formula & symmetry & system & theory & remark & result \\
\hline
monticellite (CaMgO4Si) & - & point defect As_Si & the study of a defect in HSE06 (with r2SCAN's lattice and size correction) & - & donor level below the CBM (HSE06) 2.17 eV; HSE06 defect acceptor level above the VBM 4.37 eV; HSE06 ionization energy of the deepest defect level, measured from the nearer band edge 2.17 eV \\
Mg3Se2Te & #9 & point defect Sc_Mg & the study of a defect in HSE06 (with r2SCAN+rVV10's lattice and size correction) & - & donor level below the CBM (HSE06) 0.64 eV; HSE06 ionization energy of the deepest defect level, measured from the nearer band edge 0.64 eV \\
O19Sr7W4 & #12 & point defect Fe_Sr & the study of a defect in HSE06 (in r2SCAN's lattice) & - & donor level below the CBM (HSE06) 2.00 eV; HSE06 defect acceptor level above the VBM 4.01 eV; HSE06 ionization energy of the deepest defect level, measured from the nearer band edge 2.00 eV \\
ordered Ga0.2Al0.8Sb & #44 & point defect H_i & the study of a defect in HSE06 (with r2SCAN+rVV10's lattice and size correction) & - & donor level below the CBM (HSE06) 0.91 eV; HSE06 defect acceptor level above the VBM 0.69 eV; HSE06 ionization energy of the deepest defect level, measured from the nearer band edge 0.69 eV; E_f(H_i⁺, E_F = E_VBM) from HSE06 referenced to H2(g) 1.32 eV \\
NdSb3Se6 & #11 & point defect S_Sb & the study of a defect in HSE06 (in r2SCAN+rVV10's lattice) & 4f levels left out & donor level below the CBM (HSE06) 1.04 eV; HSE06 defect acceptor level above the VBM 0.10 eV; HSE06 ionization energy of the deepest defect level, measured from the nearer band edge 0.10 eV \\
Bi2O2Se & #139 & point defect Hf_Bi & a hydrogen-like model (on r2SCAN's band mass) & a hydrogen-like estimate & donor level below the CBM (HSE06) 0.00 eV; HSE06 ionization energy of the deepest defect level, measured from the nearer band edge 0.00 eV \\
As3GeInZn & #8 & point defect Os_In & a hydrogen-like model (on r2SCAN+rVV10's band mass) & a hydrogen-like estimate & donor level below the CBM (HSE06) 0.00 eV; HSE06 ionization energy of the deepest defect level, measured from the nearer band edge 0.00 eV \\
ordered CdGeAs1.5P0.5 & #5 & point defect Se_As & a hydrogen-like model (on r2SCAN+rVV10's band mass) & a hydrogen-like estimate & donor level below the CBM (HSE06) 0.00 eV; HSE06 ionization energy of the deepest defect level, measured from the nearer band edge 0.00 eV \\
HoKO2 & #166 & point defect Tc_Ho & the study of a defect in HSE06 (with r2SCAN's lattice and size correction) & 4f levels left out & donor level below the CBM (HSE06) 1.90 eV; HSE06 defect acceptor level above the VBM 4.48 eV; HSE06 ionization energy of the deepest defect level, measured from the nearer band edge 1.90 eV \\
lime (CaO) & - & point defect Sn_Ca & the study of a defect in HSE06 (with r2SCAN's lattice and size correction) & - & donor level below the CBM (HSE06) 2.00 eV; HSE06 ionization energy of the deepest defect level, measured from the nearer band edge 2.00 eV \\
In2Si2O7 & C2/m & interstitial Zn & the study of a defect in HSE06 (with r2SCAN's lattice and size correction) & - & donor level below the CBM (HSE06) 0.74 eV; HSE06 ionization energy of the deepest defect level, measured from the nearer band edge 0.74 eV \\
calcium-ferrite-type CaGa2O4 & #62 & point defect Na_Ca & the study of a defect in HSE06 (with r2SCAN's lattice and size correction) & - & donor level below the CBM (HSE06) 3.84 eV; HSE06 defect acceptor level above the VBM 1.25 eV; HSE06 ionization energy of the deepest defect level, measured from the nearer band edge 1.25 eV \\
Ba4O6Zr & #167 & point defect Br_O & the study of a defect in HSE06 (with r2SCAN's lattice and size correction) & - & donor level below the CBM (HSE06) 0.41 eV; HSE06 ionization energy of the deepest defect level, measured from the nearer band edge 0.41 eV \\
SSe2Zn3 & #9 & point defect Cr_Zn & the study of a defect in HSE06 (with r2SCAN's lattice and size correction) & - & donor level below the CBM (HSE06) 2.09 eV; HSE06 defect acceptor level above the VBM 2.25 eV; HSE06 ionization energy of the deepest defect level, measured from the nearer band edge 0.58 eV \\
β-Bi2O3 & - & point defect Sn_Bi & the study of a defect in HSE06 (with r2SCAN's lattice and size correction) & - & donor level below the CBM (HSE06) 0.54 eV; HSE06 defect acceptor level above the VBM 2.21 eV; HSE06 ionization energy of the deepest defect level, measured from the nearer band edge 0.54 eV \\
MgCdSi2As4 & I-4 & Ni on Si's site & the study of a defect in HSE06 (with r2SCAN's lattice and size correction) & - & donor level below the CBM (HSE06) 1.76 eV; HSE06 defect acceptor level above the VBM 0.40 eV; HSE06 ionization energy of the deepest defect level, measured from the nearer band edge 0.82 eV \\
ordered InSb0.75As0.25 & #215 & point defect In_i & a hydrogen-like model (on r2SCAN+rVV10's band mass) & a hydrogen-like estimate & donor level below the CBM (HSE06) 0.00 eV; HSE06 ionization energy of the deepest defect level, measured from the nearer band edge 0.00 eV \\
O10Sn2Ti3 & #35 & substitutional vanadium on the Ti site & the study of a defect in HSE06 (with r2SCAN's lattice and size correction) & - & donor level below the CBM (HSE06) 2.20 eV; HSE06 defect acceptor level above the VBM 2.29 eV; HSE06 ionization energy of the deepest defect level, measured from the nearer band edge 1.23 eV \\
wurtzite GaN & P63mc & Cr on Ga's site & the study of a defect in HSE06 (with r2SCAN's lattice and size correction) & - & donor level below the CBM (HSE06) 1.13 eV; HSE06 defect acceptor level above the VBM 3.05 eV; HSE06 ionization energy of the deepest defect level, measured from the nearer band edge 1.13 eV \\
Cu4Mo5O17 & P-1 & Nb on Mo's site & the study of a defect in HSE06 (with r2SCAN's lattice and size correction) & - & donor level below the CBM (HSE06) 1.22 eV; HSE06 defect acceptor level above the VBM 0.90 eV; HSE06 ionization energy of the deepest defect level, measured from the nearer band edge 0.90 eV \\
N6Ta3Y & #11 & point defect S_N & a hydrogen-like model (on r2SCAN's band mass) & a hydrogen-like estimate & donor level below the CBM (HSE06) 0.00 eV; HSE06 ionization energy of the deepest defect level, measured from the nearer band edge 0.00 eV \\
β-Ga2O3 & C2/m & As on Ga's site & the study of a defect in HSE06 (with r2SCAN's lattice and size correction) & - & donor level below the CBM (HSE06) 1.30 eV; HSE06 ionization energy of the deepest defect level, measured from the nearer band edge 1.30 eV \\
chalcopyrite GeSb2Zn & - & point defect Bi_Zn & a hydrogen-like model (on r2SCAN's band mass) & a hydrogen-like estimate & donor level below the CBM (HSE06) 0.00 eV; HSE06 ionization energy of the deepest defect level, measured from the nearer band edge 0.00 eV \\
Sb3Se6Y & #11 & point defect Se_i & the study of a defect in HSE06 (with r2SCAN+rVV10's lattice and size correction) & - & donor level below the CBM (HSE06) 0.83 eV; HSE06 defect acceptor level above the VBM 0.46 eV; HSE06 ionization energy of the deepest defect level, measured from the nearer band edge 0.46 eV \\
LiNbO2 & #194 & point defect Ag_i & the study of a defect in HSE06 (with r2SCAN's lattice and size correction) & - & donor level below the CBM (HSE06) 0.70 eV; HSE06 defect acceptor level above the VBM 2.02 eV; HSE06 ionization energy of the deepest defect level, measured from the nearer band edge 0.70 eV \\
wurtzstannite Cu2GeHgS4 & - & point defect Ni_i & the study of a defect in HSE06 (in r2SCAN's lattice) & - & donor level below the CBM (HSE06) 0.33 eV; HSE06 ionization energy of the deepest defect level, measured from the nearer band edge 0.33 eV \\
Cd2OTe & #122 & point defect F_O & a hydrogen-like model (on r2SCAN's band mass) & a hydrogen-like estimate & donor level below the CBM (HSE06) 0.00 eV; HSE06 ionization energy of the deepest defect level, measured from the nearer band edge 0.00 eV \\
HfO3Tl2 & #11 & point defect Ga_i & a hydrogen-like model (on r2SCAN+rVV10's band mass) & a hydrogen-like estimate & donor level below the CBM (HSE06) 0.01 eV \\
BaBi2O4 & #12 & point defect Y_Ba & a hydrogen-like model (on r2SCAN+rVV10's band mass) & a hydrogen-like estimate & donor level below the CBM (HSE06) 0.03 eV; HSE06 ionization energy of the deepest defect level, measured from the nearer band edge 0.03 eV \\
SrSn2O3 & Pcca & Hf on Sn's site & the study of a defect in HSE06 (with r2SCAN+rVV10's lattice and size correction) & - & donor level below the CBM (HSE06) 0.65 eV; HSE06 ionization energy of the deepest defect level, measured from the nearer band edge 1.13 eV \\
Bi10Ca2O17 & #1 & point defect Sn_Bi & the study of a defect in HSE06 (with r2SCAN+rVV10's lattice and size correction) & - & donor level below the CBM (HSE06) 0.92 eV; HSE06 defect acceptor level above the VBM 2.66 eV; HSE06 ionization energy of the deepest defect level, measured from the nearer band edge 0.92 eV \\
InSbSe3 & #62 & point defect Ge_Sb & the study of a defect in HSE06 (with r2SCAN's lattice and size correction) & - & donor level below the CBM (HSE06) 1.06 eV; HSE06 defect acceptor level above the VBM 0.66 eV; HSE06 ionization energy of the deepest defect level, measured from the nearer band edge 0.66 eV \\